Q: What does DFT (PBEsol) give for PbMg4SSe4 (space group R3m, No. 160)?
A: The hole mass (harmonic mean over directions) is 0.550 m_e.

Task: estimate the r2SCAN meta-GGA result for FrLiHgS2 (space group I-4m2) (on the lattice of FrLiHgSe2).
Answer: hole mass (harmonic mean over directions) 0.859 m_e and median energy of the optical transitions 5.671 eV

Q: What does r2SCAN meta-GGA give for Pb3Mg2Se2Te3 (space group R3m, No. 160)?
A: The hole mass (harmonic mean over directions) is 0.226 m_e.

Q: What does r2SCAN meta-GGA give for SiGeC2 (space group P3m1) (at 2 GPa)?
A: The hole mass (harmonic mean over directions) is 0.553 m_e.

Q: What does DFT-LDA give for Ba2Sc2O5 (space group C2/m) (remark: doubtful)?
A: The hole mass (harmonic mean over directions) is 2.181 m_e.

Q: What does DFT-LDA give for BeGa2Te4 (space group I-4) (-1% biaxial strain in the (001) plane)?
A: The hole mass (harmonic mean over directions) is 0.223 m_e.

Q: What does r2SCAN meta-GGA give for CsTlCu2F4 (space group I222, No. 23)?
A: The hole mass (harmonic mean over directions) is 2.074 m_e.

Q: What does r2SCAN meta-GGA give for ordered Sn0.8Ge0.2Te (space group I4, No. 79) (+3% biaxial strain parallel to (001))?
A: The hole mass (harmonic mean over directions) is 0.152 m_e, the energy relative to the unstrained cell is 19.29 meV/atom and the mean in-plane stress, positive in tension is 3.034 GPa.

Task: estimate the SCAN+rVV10 result for Mg2Al2Se5 (space group P-3m1, No. 164) (at a pressure of 3 GPa).
Answer: hole mass (harmonic mean over directions) 0.668 m_e

Q: What does r2SCAN meta-GGA give for MnCr2TiSe6 (space group R3, No. 146) (remark: doubtful: the gap is so narrow that the bands may be inverted)?
A: The hole mass (harmonic mean over directions) is 0.332 m_e.

Task: estimate the r2SCAN meta-GGA result for wurtzite lithium bromide.
Answer: hole mass (harmonic mean over directions) 1.160 m_e

Q: What does N12 give for InSnCrCl6 (space group P3, No. 143) (remark: doubtful)?
A: The hole mass (harmonic mean over directions) is 2.555 m_e.

Q: What does DFT-LDA give for ordered PbZr0.5Ti0.5O3 (space group Pmm2, No. 25) (+0.75% biaxial strain parallel to (001)) (remark: doubtful)?
A: The hole mass (harmonic mean over directions) is 0.507 m_e.

Q: What does TASK give for Hf2SnS5Se (space group P3m1, No. 156) (biaxially strained by +3% in the (0001) plane, cell otherwise fixed)?
A: The hole mass (harmonic mean over directions) is 0.407 m_e.

Task: estimate the rVV10 result for C7H5Br2NO2 (space group P-1, No. 2) (+1.5% uniaxial strain parallel to [001]).
Answer: hole mass (harmonic mean over directions) 3.002 m_e, energy relative to the unstrained cell 0.029 meV/atom and uniaxial stress, positive in tension 0.042 GPa

Task: estimate the optB86b-vdW result for InScZnO4 (space group R3m) (-1% biaxial strain in the (0001) plane).
Answer: hole mass (harmonic mean over directions) 1.760 m_e